First-principles data

Calculations on an In atom (bonded to 6 O; 2.72 Å from the defect) at interstitial H (charge +1; as a hydroxyl; nearest metals Zn at 2.4 Å, In at 2.6 Å, In at 2.7 Å, Ga at 2.9 Å and In at 3.4 Å) in low-density amorphous InGaZnO4 (5.53 g/cm³) with r2SCAN (remark: such values missed their lab check, which had only other elements; a learned potential made the glass; includes a lasting rearrangement of the glass) yield a ¹¹⁵In quadrupolar coupling constant C_Q of 299 MHz and a quadrupole asymmetry parameter η of 0.80.